Compound; Space group; Functional; Result
AuAg2Cu; I4/mmm; DFT (r2SCAN); "d_NN(Cu–Au) 2.66 Å; d_NN(Cu–Ag) 2.69 Å; first-neighbor distance r(Ag–Ag) 2.89 Å"
PtRuHfMg; F-43m; DFT (r2SCAN); formation enthalpy -0.8 eV atom⁻¹
NaRb5As2; P63/mmc; r²SCAN+rVV10; "Bader partial charge averaged over Rb sites 0.67 e; Bader partial charge averaged over Na sites 0.70 e; Bader partial charge averaged over As sites -2.03 e"
Al2AsP; I-42d; r²SCAN+SOC; bandgap (r2SCAN, SOC included) 1.78 eV